Calculated properties

4H hexagonal Ag, (11-20) facet, d$_{slab}$ = 4.3 Å; GGA-PBEsol; E$_{surf}$: 1.21 J/m² [experiment: Ag (Fm-3m): mean surface energy = 1.1 J/m² (solid-vapour, at the melting point)]
orthorhombic Sn$_2$Al$_2$La$_3$ (space group Immm, #71), (010) facet, d$_{slab}$ = 11.4 Å; HSE06 hybrid DFT; average DOS within approximately ±0.2 eV of the Fermi level: 0.649 states/eV per atom
triclinic In$_7$PAs$_4$Sb$_2$ (space group P1, #1), Vac$_{\mathrm{Sb}}^{0}$ (site 2 of 2), 28 atoms/cell; DFT-LDA; computed energy gap between occupied and unoccupied states: 0.000 eV
rhombohedral V$_2$CS$_2$ (space group R-3m, #166), Bi$_{\mathrm{S}}$, on 1 of 14 sublattice sites; r²SCAN+rVV10; average DOS within approximately ±0.4 eV of the Fermi level: 0.387 states/eV per atom